DFT results

r2SCAN+rVV10 run on CsGeI2Br [Cm, #8] finished: mean atomic volume = 39.6 A^3/atom
r2SCAN+rVV10 run on C15H15F3O [P21] finished: mean atomic volume = 9.2 A^3/atom